cleavage of the HfF2–OH bond in gas-phase HfF2(OH); CCSD(T)//ωB97X-D3(BJ) (remark: not checked against measurements; the spin-orbit correction may lower a closed shell slightly too much); bond dissociation energy at 0 K: 5.41 eV
Cl-terminated Si(001)-(2×1) with a subsurface Ge neighbour (one atom, just below the reaction site), reaction SiH4(g) + Cl* → H* + SiH3Cl(g) (exchange with a surface group; the two bonds swap partners) at a surface Si atom, in-plane supercell area 2.36 nm²; HSE06-D3(BJ)//r2SCAN+rVV10 (remark: not checked against measurements; includes a rearrangement after desorption); overall barrier (largest rise from any state to a later one, desorption included): 1.55 eV